Simulation summary

formula	space group	theory	result
Sr3TiNb4O15	Pc	r2SCAN+rVV10	shear modulus 63 GPa; Young's modulus 163 GPa
Mg₄MnO₅	#87	r2SCAN+U	free path beyond which half of the heat is carried at 300 K by the Boltzmann equation in r2SCAN+U 84.3 nm; share of the heat-carrying phonons' scattering that is by four-phonon collisions at 300 K by the Boltzmann equation in r2SCAN+U 6.1 %